Computed values

crystal, symmetry, case, method, density of states within about 0.2 eV of the Fermi energy [states/eV per atom]
TaNiSi3, "Cmmm, #65", at the lattice parameters of HfNiSi3, DFT-HSE06, 0.406